Calculated properties

According to DFT-LDA, MgAl<sub>2</sub>Se<sub>2</sub>Te<sub>2</sub> (C2) has a formation energy per atom of -0.74 eV/atom.
According to DFT (PBEsol), Ti<sub>2</sub>Cr (I4/mmm) has a formation energy per atom of 0.05 eV/atom.
At the r2SCAN+rVV10 level, SrTa<sub>2</sub>O<sub>6</sub> (P-31m) shows a formation energy per atom of -3.29 eV/atom.
At the r2SCAN meta-GGA level, InGa<sub>3</sub>Al<sub>2</sub>P<sub>3</sub>Sb<sub>2</sub>As (P1) shows a formation energy per atom of -0.37 eV/atom.
According to vdW-DF2, TiW2Mn (P4/nmm) has a formation energy per atom of -0.14 eV/atom.
At the HSE06 hybrid DFT level, La4In2O (I4/mmm) (remark: doubtful: it includes the strain energy of another functional's geometry) shows a formation energy per atom of -1.19 eV/atom.
At the mBEEF level, Pb<sub>2</sub>SBr<sub>2</sub> (Cmcm) (remark: doubtful: it includes the strain energy of another functional's geometry) shows a formation energy per atom of -0.85 eV/atom.
At the SevenNet-0 (machine-learned potential) level, Ba<sub>2</sub>LaO<sub>3</sub> (Immm) shows a formation energy per atom of -2.66 eV/atom.
According to r2SCAN meta-GGA, ordered Hg<sub>0.75</sub>Zn<sub>0.125</sub>Cd<sub>0.125</sub>Te (P1) has a formation energy per atom of -0.28 eV/atom.
According to DFT (PBEsol), BaPb4Se5 (Immm) has a formation energy per atom of -0.84 eV/atom.
At the r2SCAN meta-GGA level, Pd<sub>4</sub>Au<sub>2</sub>Cu<sub>5</sub> (C2/m) shows a formation energy per atom of -0.11 eV/atom.
In the lab, TlS (I4/mcm) shows a formation enthalpy of -52.72 kJ/mol, or -0.2732 eV/atom (298 K). At the DFT-LDA level, tetragonal TlS (I4/mcm) (remark: doubtful: it includes the strain energy of another functional's geometry) shows a formation energy per atom of -0.25 eV/atom.
According to WC, GaAl3P2Sb2 (Cm) (remark: doubtful: it includes the strain energy of another functional's geometry) has a formation energy per atom of -0.28 eV/atom.
According to BEEF-vdW, Ti<sub>2</sub>NbAl<sub>5</sub> (I4/mmm) (remark: doubtful: it includes the strain energy of another functional's geometry) has a formation energy per atom of -0.40 eV/atom.
According to HSE06 hybrid DFT, ordered BaScAuTe<sub>1.5</sub>Se<sub>1.5</sub> (Pm) has a formation energy per atom of -1.41 eV/atom.
According to MACE-MPA-0 (machine-learned potential), MnIr<sub>2</sub>Al<sub>4</sub> (R-3m) has a formation energy per atom of -0.73 eV/atom.
At the rev-vdW-DF2 level, I6Li2Pd (No. 162) shows a formation energy per atom of -0.94 eV/atom.
At the PET-OMat-S (machine-learned potential) level, Cr<sub>2</sub>GaC (R3m) shows a formation energy per atom of -0.16 eV/atom.
According to r2SCAN meta-GGA, B<sub>8</sub>As<sub>3</sub>P<sub>5</sub> (Cm) has a formation energy per atom of -0.33 eV/atom.
At the BEEF-vdW level, MgGa<sub>5</sub> (C2/m) (remark: doubtful: it includes the strain energy of another functional's geometry) shows a formation energy per atom of -0.03 eV/atom.
At the HSE06 hybrid DFT level, ScRh<sub>2</sub>Pt (P4/mmm) shows a formation energy per atom of -0.95 eV/atom.
According to RPA@r2SCAN, V5Se4 (I4/m) has a formation energy per atom of -0.76 eV/atom.
According to HSE06 hybrid DFT, SrIr<sub>2</sub>SnSb (P4/nmm) has a formation energy per atom of -0.59 eV/atom.
According to r2SCAN meta-GGA, Ag<sub>4</sub>CuIn (Amm2) has a formation energy per atom of 0.06 eV/atom.
According to DFT (PBEsol), K<sub>2</sub>MnI<sub>6</sub> (Fm-3m) has a formation energy per atom of -0.99 eV/atom.
According to r2SCAN+D3(BJ), a sheet of BiSb3Te6 (Pm) (1 layer) has a formation energy per atom of -0.10 eV/atom.
At the BEEF-vdW level, ordered Ni<sub>3</sub>In<sub>0.5</sub>Al<sub>0.25</sub>Ga<sub>0.25</sub> (I4/mmm) (remark: doubtful: it includes the strain energy of another functional's geometry) shows a formation energy per atom of -0.18 eV/atom.
At the PET-OMat-S+D3(BJ) (machine-learned potential) level, MgV<sub>4</sub>S<sub>8</sub> (F-43m) shows a formation energy per atom of -1.06 eV/atom.
According to PET-OMAD-S (machine-learned potential), PtAg (Pmmn) has a formation energy per atom of 0.01 eV/atom.
At the r2SCAN meta-GGA level, CaPb<sub>2</sub>SnTe<sub>4</sub> (P2/m) shows a formation energy per atom of -0.79 eV/atom.
According to r2SCAN+D3(BJ), a two-dimensional (2D) nanosheet of TiP<sub>2</sub>O<sub>6</sub>F<sub>2</sub> (P-3) (1 layer) has a formation energy per atom of -2.78 eV/atom.
At the HSE06 hybrid DFT level, Na<sub>2</sub>ZrTeO<sub>6</sub> (R-3) shows a formation energy per atom of -2.16 eV/atom.